DFT results

| crystal | space group | case | method | average N–C bond length over 3 bonds to the defect N [angstrom] |
|---|---|---|---|---|
| C | Fd-3m | N on C's site next to a vacancy of C, charge -2, nearly C3v symmetry | PBEsol at r2SCAN's lattice | 1.469 |